Calculated properties

r²SCAN predicts that tetragonal ZrTiNi (space group P4/nmm) has a Zr 4d PDOS per atom integrated over occupied states of 3.1, a centroid of the occupied Zr 4d PDOS (E$_F$ = 0) of -2.03 eV, a Ti 3d PDOS per atom integrated over occupied states of 2.9, a centroid of the occupied Ti 3d PDOS (E$_F$ = 0) of -2.21 eV, a Ni 3d PDOS per atom integrated over occupied states of 8.7 and a centroid of the occupied Ni 3d PDOS (E$_F$ = 0) of -2.99 eV. r²SCAN predicts that FeRhAs6 (space group C2/m) (remark: metallic, and in good metals electrons carry most of the heat) has a K/μ of 1.42, a longitudinal speed of sound of 5.73 km s⁻¹, a shear wave velocity of 3.45 km s⁻¹, a mean sound velocity v$_m$ of 3.82 km s⁻¹, a Debye characteristic temperature of 430 K and a minimum phonon thermal conductivity of 1.0 W m⁻¹ K⁻¹. r2SCAN+rVV10 predicts that monoclinic Ba$_2$Cd$_2$As$_3$ (space group C2/m) has a stiffness coefficient c$_{44}$ of 35.5 GPa, a stiffness coefficient c$_{55}$ of 32.4 GPa, a stiffness coefficient c$_{66}$ of 25.5 GPa, a stiffness coefficient c$_{15}$ of -7.5 GPa, a stiffness coefficient c$_{25}$ of 3.1 GPa and a stiffness coefficient c$_{35}$ of -3.5 GPa. r²SCAN predicts that β-protactinium trihydride has a saturation magnetization of 0.50 T and a spin polarization at the Fermi level of 69 %.